Computed values

We ran HSE06 on V_O with added H near the a-Al2O3/a-SiO2 interface (2.1 Å into the a-Al2O3 from interface 1) (remark: one site in one model; the defect moves or rebonds away from this site; includes a wider rearrangement of the stack; not checked against measurements) and found that its binding energy (positive if bound) relative to interstitial H 2.1 Å into the amorphous Al2O3 (Fermi level at the CBM of amorphous Al2O3) is 0.81 eV.